Calculated properties

With HSE06, we obtain for Ag1 K1 P1 Rb1 (Ama2) a CBM effective mass of 0.47 m₀.

Calculations on Al1 K2 Rh1 S3 Se1 (Cm) (1/1 superlattice) with PBEsol yield a CBM effective mass of 0.52 m₀.